DFT results

## CFO(a) → CO(a) + F(a) on the Ir(111) facet
harmonic transition-state theory on r²SCAN+rVV10//rev-vdW-DF2 results
remark: the same calculation in rev-vdW-DF2 missed its lab check on barriers
log10 of the forward rate constant in s⁻¹ (200 °C): 9.6
log10 of the forward rate constant in s⁻¹ (300 °C): 10.3
log10 of the forward rate constant in s⁻¹ (400 °C): 10.8
log10 of the backward rate constant in s⁻¹ (300 °C, per site at unit coverages): 3.0

## RuO<sub>3</sub>(OH)* → RuO<sub>3</sub>* + OH* step on ruthenium/silicon-terminated CsCl-type RuSi(110)
harmonic transition-state theory on optB88-vdW//rev-vdW-DF2 results
remark: the same calculation in rev-vdW-DF2 missed its lab check on barriers; the surface itself rearranges; only an estimate, as no saddle converged; a reactant or product has no intact minimum
log10 of the forward rate constant in s⁻¹ (200 °C): 6.1
log10 of the forward rate constant in s⁻¹ (300 °C): 7.3
log10 of the forward rate constant in s⁻¹ (400 °C): 8.2

## CH<sub>3</sub>CH<sub>2</sub>OH* → CH<sub>3</sub>CH<sub>2</sub>O* + H* on Rh(111) precovered with 6.0 Cl/nm², 1.01 nm² surface supercell
harmonic transition-state theory on optB88-vdW//rev-vdW-DF2 results
remark: the same calculation in rev-vdW-DF2 missed its lab check on clean surfaces' barriers
log10 of the forward rate constant in s⁻¹ (200 °C): 3.0
log10 of the forward rate constant in s⁻¹ (300 °C): 4.7
log10 of the forward rate constant in s⁻¹ (400 °C): 6.0
log10 of the backward rate constant in s⁻¹ (300 °C, per site at unit coverages): 8.0

## the reaction PH2* → PH* + H* on Si-terminated NiSi2(111)
harmonic transition-state theory on RPBE//rev-vdW-DF2 results
log10 of the forward rate constant in s⁻¹ (200 °C): 3.3
log10 of the forward rate constant in s⁻¹ (300 °C): 4.8
log10 of the forward rate constant in s⁻¹ (400 °C): 5.9
log10 of the backward rate constant in s⁻¹ (300 °C, per site at unit coverages): 4.6

## dissociation of adsorbed CHNH into adsorbed CH and NH on the Si-terminated C54 TiSi<sub>2</sub>(111) surface
harmonic transition-state theory on optB88-vdW//rev-vdW-DF2 results
remark: the same calculation in rev-vdW-DF2 missed its lab check on barriers; the surface itself rearranges
log10 of the forward rate constant in s⁻¹ (200 °C): 2.9
log10 of the forward rate constant in s⁻¹ (300 °C): 4.7
log10 of the forward rate constant in s⁻¹ (400 °C): 6.0
log10 of the backward rate constant in s⁻¹ (300 °C, per site at unit coverages): 0.5

## the reaction CHCHCC* → C2H2* + C2* on Al/Ir-terminated IrAl(110)
harmonic transition-state theory on optB88-vdW//rev-vdW-DF2 results
remark: the same calculation in rev-vdW-DF2 missed its lab check on barriers
log10 of the forward rate constant in s⁻¹ (200 °C): -1.5
log10 of the forward rate constant in s⁻¹ (300 °C): 1.0
log10 of the forward rate constant in s⁻¹ (400 °C): 2.8
log10 of the backward rate constant in s⁻¹ (300 °C, per site at unit coverages): -0.4

## the reaction SiH2Cl* → SiHCl* + H* on Sc/Si-terminated ScSi(010) (axes c < a < b)
harmonic transition-state theory on optB88-vdW//rev-vdW-DF2 results
remark: the same calculation in rev-vdW-DF2 missed its lab check on barriers; no saddle, as the path falls straight to the products
log10 of the forward rate constant in s⁻¹ (200 °C): 11.1
log10 of the forward rate constant in s⁻¹ (300 °C): 11.2
log10 of the forward rate constant in s⁻¹ (400 °C): 11.3
log10 of the backward rate constant in s⁻¹ (300 °C, per site at unit coverages): 12.5

## reaction TaCl* + H* → Ta* + HCl* on N-terminated ε-TaN(10-11)
harmonic transition-state theory on r²SCAN+rVV10//rev-vdW-DF2 results
remark: the same calculation in rev-vdW-DF2 missed its lab check on barriers; freeing the products takes more than this barrier; only an estimate, as no saddle converged; a reactant or product has no intact minimum
log10 of the forward rate constant in s⁻¹ (200 °C, per site at unit coverages): -27.1
log10 of the forward rate constant in s⁻¹ (300 °C, per site at unit coverages): -19.8
log10 of the forward rate constant in s⁻¹ (400 °C, per site at unit coverages): -14.7

## *SiFI → *SiF + *I on TaSi<sub>2</sub>(10-12) (Si-terminated)
harmonic transition-state theory on optB88-vdW//rev-vdW-DF2 results
remark: the same calculation in rev-vdW-DF2 missed its lab check on barriers
log10 of the forward rate constant in s⁻¹ (200 °C): 11.6
log10 of the forward rate constant in s⁻¹ (300 °C): 11.8
log10 of the forward rate constant in s⁻¹ (400 °C): 11.9

## dissociation of CH<sub>2</sub>NH* into CHNH* and H* on the Si-terminated TiSi(210) surface (lattice parameters b < c < a)
harmonic transition-state theory on RPBE//rev-vdW-DF2 results
log10 of the forward rate constant in s⁻¹ (200 °C): 7.0
log10 of the forward rate constant in s⁻¹ (300 °C): 8.1
log10 of the forward rate constant in s⁻¹ (400 °C): 8.8
log10 of the backward rate constant in s⁻¹ (300 °C, per site at unit coverages): 8.6
log10 of the reaction probability per collision from the gas (300 °C): -3.6

## reaction Ni(EtCp)2* → Ni(cyclo[C(CHCH3)CHCHCHCH])(EtCp)* + H* on Ni/Si-terminated NiSi(111)
harmonic transition-state theory on RPBE//rev-vdW-DF2 results
log10 of the forward rate constant in s⁻¹ (200 °C): 6.3
log10 of the forward rate constant in s⁻¹ (300 °C): 7.6
log10 of the forward rate constant in s⁻¹ (400 °C): 8.5
log10 of the backward rate constant in s⁻¹ (300 °C, per site at unit coverages): 5.7
log10 of the reaction probability per collision from the gas (300 °C): -8.2

## CO<sub>2</sub>(ads) → CO(ads) + O(ads) on Ni-terminated δ-Ni<sub>2</sub>Si(100) (axes b < a < c)
harmonic transition-state theory on RPBE//rev-vdW-DF2 results
remark: the reactant is unbound in this method, so this means little
log10 of the forward rate constant in s⁻¹ (200 °C): 6.9
log10 of the forward rate constant in s⁻¹ (300 °C): 8.0
log10 of the forward rate constant in s⁻¹ (400 °C): 8.7

## the reaction SiHN(CH3)2* → N(CH3)2* + SiH* on Si-terminated tetragonal WSi2(112)
harmonic transition-state theory on r²SCAN+rVV10//rev-vdW-DF2 results
remark: the same calculation in rev-vdW-DF2 missed its lab check on barriers; the surface itself rearranges
log10 of the forward rate constant in s⁻¹ (200 °C): 12.1
log10 of the forward rate constant in s⁻¹ (300 °C): 12.2
log10 of the forward rate constant in s⁻¹ (400 °C): 12.4

## CH<sub>2</sub>CHCCH(a) → CHCHCCH(a) + H(a) on the Ru(10-11) facet
harmonic transition-state theory on rev-vdW-DF2 results
remark: this method missed its lab check on barriers
log10 of the forward rate constant in s⁻¹ (200 °C): 10.8
log10 of the forward rate constant in s⁻¹ (300 °C): 11.2
log10 of the forward rate constant in s⁻¹ (400 °C): 11.5
log10 of the backward rate constant in s⁻¹ (300 °C, per site at unit coverages): 7.0
log10 of the reaction probability per collision from the gas (300 °C): 0.0

## POF<sub>3</sub>(a) → PF<sub>3</sub>(a) + O(a) on the Mo(110) facet
harmonic transition-state theory on optB88-vdW//rev-vdW-DF2 results
remark: the same calculation in rev-vdW-DF2 missed its lab check on barriers
log10 of the forward rate constant in s⁻¹ (200 °C): 12.1
log10 of the forward rate constant in s⁻¹ (300 °C): 12.2
log10 of the forward rate constant in s⁻¹ (400 °C): 12.2
log10 of the backward rate constant in s⁻¹ (300 °C, per site at unit coverages): 0.6
log10 of the reaction probability per collision from the gas (300 °C): 0.0

## reaction N<sub>2</sub>H<sub>4</sub>* + F* → NH<sub>2</sub>NH* + HF* on the W(110) surface
harmonic transition-state theory on rev-vdW-DF2 results
remark: this method missed its lab check on barriers; a lower minimum lies just before the saddle
log10 of the forward rate constant in s⁻¹ (200 °C, per site at unit coverages): 5.9
log10 of the forward rate constant in s⁻¹ (300 °C, per site at unit coverages): 7.2
log10 of the forward rate constant in s⁻¹ (400 °C, per site at unit coverages): 8.2